Calculated properties

B1 O1 Ti4 in P2/m, monoclinic by r²SCAN (remark: without LO-TO splitting) -> highest phonon wavenumber at q = 0 (without LO–TO splitting) 675 cm⁻¹
Cs1 La1 Se1 Te1 in R3m, rhombohedral by r²SCAN (remark: without LO-TO splitting) -> highest phonon wavenumber at q = 0 (without LO–TO splitting) 153 cm⁻¹
CaZnBr2 in R-3m, on the lattice of CaHgBr2 by r²SCAN (remark: without LO-TO splitting) -> highest phonon wavenumber at q = 0 (without LO–TO splitting) 232 cm⁻¹
Ag4 Au1 in I4/m, tetragonal, at 10 GPa by r²SCAN (remark: without LO-TO splitting) -> highest phonon wavenumber at q = 0 (without LO–TO splitting) 178 cm⁻¹
Al2 Se5 in C2/m, monoclinic, -3% uniaxial strain along [010] by SevenNet-0+D3(BJ) (machine-learned potential) (remark: without LO-TO splitting) -> highest phonon wavenumber at q = 0 (without LO–TO splitting) 406 cm⁻¹
Al2 P4 Sn1 Zn1 in I-42m, tetragonal, on the lattice of ZnAl2SnAs4 by r²SCAN (remark: without LO-TO splitting) -> highest phonon wavenumber at q = 0 (without LO–TO splitting) 372 cm⁻¹
Na2CaCl4 in Cmmm by r²SCAN (remark: without LO-TO splitting) -> highest phonon wavenumber at q = 0 (without LO–TO splitting) 267 cm⁻¹
bcc sulfur(VI) fluoride in Im-3m, cubic, at 4 GPa by r2SCAN+D3(BJ) (remark: without LO-TO splitting) -> highest phonon wavenumber at q = 0 (without LO–TO splitting) 889 cm⁻¹